unsupported (001) nanosheet comprising 6 cationic layers of orthorhombic Pbcn-HfO2, indexed on a 4.9 × 5.7 × 5.2 Å cell, bare
functional: r2SCAN+rVV10
remark: not checked against measurements
average metal–oxygen bond distance for surface O bonded to 2 cations: 1.96 Å
mean Bader charge of 2-coordinate oxygen at the surface: -1.26 e
average metal–oxygen bond distance for surface O bonded to 3 cations: 2.14 Å
mean Bader charge of 3-coordinate oxygen at the surface: -1.36 e

unsupported (001) nanosheet comprising 6 cationic layers of orthorhombic Pca21-Hf0.5Zr0.5O2, polar axis c, Hf and Zr in alternate planes, at -3% biaxial strain, with 1 × (OH⁻ added on the positive face and H⁺ added on the negative face) per 25 Å² cell
functional: r2SCAN+rVV10
remark: not checked against measurements
mean bond distance from O to its 2 nearest-neighbor cations at the surface the polarization points toward: 1.99 Å
mean QTAIM charge of O with 2 nearest-neighbour cations at the polarisation's positive face: -1.28 e
mean bond distance from O to its 4 nearest-neighbor cations at the surface the polarization points toward: 2.18 Å
mean QTAIM charge of O with 4 nearest-neighbour cations at the polarisation's positive face: -1.35 e
average M–(μ_2-OH) bond length at the P+ surface: 2.20 Å
mean Bader charge on OH bonded to 2 cations at the positive polar face: -0.70 e

unsupported (001) nanosheet comprising 6 cationic layers of orthorhombic Pca21-ZrO2, polar axis c, at -3% biaxial strain, bare, faces named by its polarization as cut
functional: r2SCAN+rVV10
remark: not checked against measurements; the film left that phase as it relaxed, and what it became depends on the search
mean M–(μ_2-O) bond distance on the face with negative bound charge: 2.02 Å
Bader charge averaged over O atoms bound to 2 cations on the face with negative polarization charge: -1.26 e
mean M–(μ_4-O) bond distance on the face with negative bound charge: 2.24 Å
Bader charge averaged over O atoms bound to 4 cations on the face with negative polarization charge: -1.33 e